Computed values

Formula & Space group & Method & ΔHf [eV/atom] \\
\hline
CuCNSe & R3m & PET-OMAD-S (machine-learned potential) & 0.28 \\
TiTaSb & I4/mmm & rev-vdW-DF2 & -0.32 \\